Ge2Ni4PtSiTi4 (space group Pm) was studied in DFT-PBEsol, where its volume equals 13.7 Å³/atom.

zinc-blende SiGe (space group F-43m) was studied in SCAN, where its volume equals 21.3 Å³/atom.